First-principles data

According to rev-vdW-DF2, TiSi2-type RuAl2 (biaxial ε_∥ = +1%, (100) plane) has an elastic strain energy of 3.181 meV/atom and an average in-plane stress (σ_xx + σ_yy)/2 (tensile > 0) of 3.566 GPa.
At the PET-OMat-S (machine-learned potential) level, Pb4CdSTe4 (space group R3m, rhombohedral) (strained +2.4% in shear between [11-20] and [1-100]) shows an elastic strain energy of 0.407 meV/atom and a shear stress σ_s of 0.159 GPa.
At the PET-OMAD-S (machine-learned potential) level, HfTiZnIn (space group P4mm, tetragonal) (biaxial ε_∥ = -1.2%, (001) plane) shows an elastic strain energy of 2.057 meV/atom and an average in-plane stress (σ_xx + σ_yy)/2 (tensile > 0) of -1.553 GPa.
At the LDA level, SnGeSi4 (space group I-4m2, tetragonal) ((001) in-plane biaxial strain of -2.25%, no out-of-plane cell relaxation) shows an elastic strain energy of 14.16 meV/atom and an average in-plane stress (σ_xx + σ_yy)/2 (tensile > 0) of -4.701 GPa.